First-principles data

| Compound | Symmetry | Functional | Total magnetic moment per atom [μB per atom] |
|---|---|---|---|
| PdBi₂MnO₆ | C2/c | r²SCAN | 0.00 |
| ZnMn₂Se₄ | Fd3̄m | DFT-LDA | 1.06 |